DFT results

When CuCm2O4 [I4/mmm] is calculated with r2SCAN+U, the mean net atomic charge of Cu from Bader analysis is 1.01 e, the average Bader charge of Cm is 2.10 e and the mean net atomic charge of O from Bader analysis is -1.30 e.
When Sr2Pt4Ge3P [P-4m2] is calculated with r²SCAN, the mean net atomic charge of Sr from Bader analysis is 1.43 e, the mean net atomic charge of Pt from Bader analysis is -0.91 e, the mean net atomic charge of Ge from Bader analysis is 0.33 e and the mean net atomic charge of P from Bader analysis is -0.22 e.
We ran r²SCAN on TiFeIrAl [F-43m] and found that its mean net atomic charge of Ti from Bader analysis is 1.50 e, its mean net atomic charge of Fe from Bader analysis is -0.64 e, its mean net atomic charge of Ir from Bader analysis is -2.91 e and its mean net atomic charge of Al from Bader analysis is 2.05 e.
When AlLiPtSc [F-43m, No. 216] is calculated with r²SCAN, the mean net atomic charge of Li from Bader analysis is 0.83 e, the mean net atomic charge of Sc from Bader analysis is 1.56 e, the mean net atomic charge of Pt from Bader analysis is -3.44 e and the mean net atomic charge of Al from Bader analysis is 1.04 e.
When Ni5Zn2 [Cccm] is calculated with r²SCAN, the mean net atomic charge of Ni from Bader analysis is -0.12 e and the mean net atomic charge of Zn from Bader analysis is 0.31 e.
We ran r²SCAN on CoNi<sub>3</sub>Sc<sub>2</sub>Si<sub>4</sub> [P-4m2, No. 115] and found that its mean net atomic charge of Sc from Bader analysis is 1.64 e, its mean net atomic charge of Co from Bader analysis is -0.58 e, its mean net atomic charge of Ni from Bader analysis is -1.06 e and its mean net atomic charge of Si from Bader analysis is 0.12 e.
We ran r²SCAN on Ge<sub>6</sub>Hf<sub>4</sub>Mn<sub>7</sub> [Im-3m, No. 229] and found that its mean net atomic charge of Hf from Bader analysis is 1.45 e, its mean net atomic charge of Mn from Bader analysis is 0.07 e and its mean net atomic charge of Ge from Bader analysis is -1.05 e.
When C16H13BrN2O5Pd [P-1] is calculated with r2SCAN+rVV10, the mean net atomic charge of N from Bader analysis is -1.22 e, the mean net atomic charge of H from Bader analysis is 0.07 e, the mean net atomic charge of Pd from Bader analysis is 0.64 e, the mean net atomic charge of C from Bader analysis is 0.46 e, the mean net atomic charge of O from Bader analysis is -1.17 e and the mean net atomic charge of Br from Bader analysis is -0.62 e.
When C<sub>4</sub>H<sub>14</sub>N<sub>2</sub>O<sub>16</sub>Se<sub>6</sub>Zn<sub>2</sub> [P-1, No. 2] is calculated with r2SCAN+rVV10, the mean net atomic charge of N from Bader analysis is -1.12 e, the mean net atomic charge of H from Bader analysis is 0.30 e, the mean net atomic charge of Zn from Bader analysis is 1.43 e, the mean net atomic charge of C from Bader analysis is 0.26 e, the mean net atomic charge of Se from Bader analysis is 2.06 e and the mean net atomic charge of O from Bader analysis is -1.14 e.
We ran r²SCAN on LaP<sub>2</sub>Pd<sub>8</sub> [C2/m, No. 12] and found that its mean net atomic charge of La from Bader analysis is 1.69 e, its mean net atomic charge of Pd from Bader analysis is -0.20 e and its mean net atomic charge of P from Bader analysis is -0.03 e.
When GaPd<sub>3</sub>Si<sub>4</sub>Sr<sub>2</sub> [P-4m2, No. 115] is calculated with r²SCAN, the mean net atomic charge of Sr from Bader analysis is 1.37 e, the mean net atomic charge of Pd from Bader analysis is -1.01 e, the mean net atomic charge of Ga from Bader analysis is 0.10 e and the mean net atomic charge of Si from Bader analysis is 0.05 e.
We ran r²SCAN on Sb<sub>2</sub>Sn<sub>4</sub>Zr<sub>3</sub> [C2, No. 5] and found that its mean net atomic charge of Zr from Bader analysis is 1.28 e, its mean net atomic charge of Sn from Bader analysis is -0.54 e and its mean net atomic charge of Sb from Bader analysis is -0.84 e.
When TlIn4Br5 [Immm] is calculated with r2SCAN+rVV10, the mean net atomic charge of Tl from Bader analysis is 0.67 e, the mean net atomic charge of In from Bader analysis is 0.72 e and the mean net atomic charge of Br from Bader analysis is -0.71 e.
When Ga<sub>3</sub>Si<sub>2</sub>Y<sub>3</sub> [Cmcm, No. 63] is calculated with r²SCAN, the mean net atomic charge of Y from Bader analysis is 1.58 e, the mean net atomic charge of Ga from Bader analysis is -0.79 e and the mean net atomic charge of Si from Bader analysis is -1.18 e.
We ran r2SCAN+rVV10 on Bi<sub>3</sub>Ca<sub>8</sub>Sb<sub>3</sub> [C2, No. 5] and found that its mean net atomic charge of Ca from Bader analysis is 1.37 e, its mean net atomic charge of Bi from Bader analysis is -1.75 e and its mean net atomic charge of Sb from Bader analysis is -1.91 e.
We ran r²SCAN on K3OsH7 [Fmm2] and found that its mean net atomic charge of K from Bader analysis is 0.81 e, its mean net atomic charge of Os from Bader analysis is 0.47 e and its mean net atomic charge of H from Bader analysis is -0.41 e.